{"compound": "AgInTe2", "space_group": "I-42d", "system": "Mo substituting for Ag, 25% Mo", "method": "HSE06+SOC", "remark": "doubtful: the moment doesn't fit the electron count, so bands are partly filled on this k-mesh", "cell spin magnetic moment [Bohr magnetons]": 1.567, "largest single-site spin moment (m_max) [Bohr magnetons]": 1.302, "maximum absolute site-resolved orbital moment m_orb [Bohr magnetons]": 0.028}
{"compound": "ordered In1.5Al0.5O3", "space_group": "R-3", "system": "Cd_Al (site 1 of 2), 1 of 4 replaced", "method": "optB88-vdW", "cell spin magnetic moment [Bohr magnetons]": 1, "largest single-site spin moment (m_max) [Bohr magnetons]": 0.103}
{"compound": "ordered Ba0.25Sr0.5Ca0.25Se", "space_group": "P2/m", "system": "Sb_Se (next to 2 Ba, 1 Ca and 3 Sr), 1 of 16 replaced", "method": "r2SCAN+D3(BJ)-ATM", "cell spin magnetic moment [Bohr magnetons]": 1, "largest single-site spin moment (m_max) [Bohr magnetons]": 0.516}
{"compound": "VAgSrO4", "space_group": "P21/m", "system": "neutral vanadium-on-Sr antisite, supercell of 28 atoms", "method": "rMS-RPBEl", "remark": "doubtful", "cell spin magnetic moment [Bohr magnetons]": 3}
{"compound": "In3PAs2", "space_group": "P3m1", "system": "neutral V_As (site 1 of 4), supercell of 48 atoms", "method": "SCAN+rVV10", "remark": "doubtful: the moment doesn't fit the electron count, so bands are partly filled on this k-mesh", "cell spin magnetic moment [Bohr magnetons]": 0.774, "largest single-site spin moment (m_max) [Bohr magnetons]": 0.062}
{"compound": "ZnSiO3", "space_group": "R3m", "system": "N_O (site 1 of 3), 16.7% N doping", "method": "DFT-PBEsol", "cell spin magnetic moment [Bohr magnetons]": 0.995, "largest single-site spin moment (m_max) [Bohr magnetons]": 0.466}
{"compound": "SnCdNa2Br6", "space_group": "R3", "system": "In_Sn, 1 of 4 replaced", "method": "DFT-PBEsol", "cell spin magnetic moment [Bohr magnetons]": 1, "largest single-site spin moment (m_max) [Bohr magnetons]": 0.309}
{"compound": "sulphotsumoite (Bi3Te2S)", "system": "Ti_Bi (next to 3 Bi), 1 of 18 replaced", "method": "r2SCAN+D3(BJ)", "remark": "doubtful", "cell spin magnetic moment [Bohr magnetons]": 0.335, "largest single-site spin moment (m_max) [Bohr magnetons]": 0.039}
{"compound": "NiBaO3", "space_group": "P63mc", "system": "Al_Ni, 1 of 6 replaced", "method": "vdW-DF2", "cell spin magnetic moment [Bohr magnetons]": 0.959, "largest single-site spin moment (m_max) [Bohr magnetons]": 0.079}
{"compound": "kesterite ZnCu2GeS4", "system": "B_Ge, 1 of 4 replaced", "method": "DFT (LDA)", "remark": "doubtful", "cell spin magnetic moment [Bohr magnetons]": 0.137, "largest single-site spin moment (m_max) [Bohr magnetons]": 0.014}
{"compound": "L10 PtCo", "space_group": "P4/mmm", "system": "Sb_Co, 1 of 16 replaced", "method": "WC", "remark": "doubtful", "cell spin magnetic moment [Bohr magnetons]": 33.4}
{"compound": "orthorhombic HgO", "system": "Mn_Hg, 1 of 16 replaced", "method": "DFT (LDA)", "remark": "doubtful: the moment doesn't fit the electron count, so bands are partly filled on this k-mesh", "cell spin magnetic moment [Bohr magnetons]": 3.97, "largest single-site spin moment (m_max) [Bohr magnetons]": 3.773}